DFT results

β-Si$_{3}$N$_{4}$ (0001) with surface densities of 6.0 nm⁻² for NH$_{2}$ and 6.0 nm⁻² for NH, Si atom (in a molecule with no bond to the surface; bonded to 2 H and 2 N) of intact adsorbed SiH2(NHtBu)2, 0.67 nm⁻² coverage by HSE06 ΔSCF on r²SCAN+rVV10 geometries (remark: its lab check passed, but had no case like this) => core-level Si 2p3/2 binding energy (from the vacuum level of the adsorbate-free surface, calibrated to one measured line) 105.19 eV, core-level Si 2p3/2 binding-energy shift (relative to the substrate's own line) 0.51 eV
bare Si(111), with adatoms and rest atoms (2×2), surface Si atom (bonded to 3 Si, and to Cl of the adsorbate; 0.2 Å above the adsorbate-free surface's top heavy atom) beside reacted SiMe3Cl (split into C3H9Si (on Si) and Cl (on Si)), coverage 0.65 per nm² by HSE06 ΔSCF on r²SCAN+rVV10 geometries (remark: its lab check passed, but had no case like this; the real surface's full reconstruction is left out; other products may be lower) => core-level Si 2p3/2 binding energy (from the vacuum level of the adsorbate-free surface, calibrated to one measured line) 105.16 eV, core-level Si 2p3/2 binding-energy shift (relative to the substrate's own line) 1.05 eV